First-principles data

Compound; Space group; experimental value; Theory; E_form [eV/atom]
InS; R3m, no. 160; InS (Pnnm): formation enthalpy = -138.1 kJ/mol, or -0.7157 eV/atom (298.15 K); DFT-LDA; -0.6